First-principles data

Task: estimate the vdW-DF2 result for dimethylamine (DMA) on clean Cu(110) (molecular adsorption, coverage 0.93 nm⁻²).
Answer: minimum N-Cu distance between adsorbate N and surface Cu 2.16 Å